rhombohedral WIr3O8 in R-3, No. 148 was studied in DFT (PBEsol), where its bulk modulus equals 324 GPa.